Calculated properties

Cs2Cu2P6O18·8H2O (space group P-1); DFT-r2SCAN; effective mass of electrons: 11.00 m₀